Simulation summary

We ran HSE06 at r2SCAN's lattice on P on Si's site next to P on Si's site in ZrSiO4 [I41/amd] (charge 0, Cs symmetry) (remark: the structure may be metastable in r2SCAN) and found that its mean distance from P to 4 O neighbours (for the defect's P with the shorter distance to its nearest O) is 1.540 Å and its mean distance from P to 3 O neighbours (for the defect's P with the longer distance to its nearest O) is 1.576 Å.
We ran PBEsol at r2SCAN's lattice on the La_Hf–P_Si complex in hafnium silicate [I41/amd, no. 141] (C2v-symmetric defect, net charge 0) and found that its mean distance from P to 4 O neighbours (for the defect's P) is 1.543 Å.
When the Al_Ge–P_Ge complex in alpha-quartz germanium dioxide [P3121, no. 152] (charge state 0, C1 symmetry) is calculated with RPBE at r2SCAN's lattice, the mean distance from P to 4 O neighbours (for the defect's P) is 1.560 Å and the mean distance from Al to 3 O neighbours (for the defect's Al) is 1.748 Å.